4H-SiC grown at T = 1700 °C with anion share 1 and doped with Al to 10^18 cm^-3
functional: r2SCAN
remark: in holes, at the solubility limit
log10 doping limit (cm⁻³): 19.73

Lu(10-10) surface in P63/mmc, no. 194
functional: GGA-PBE
specific surface energy: 1.08 J/m2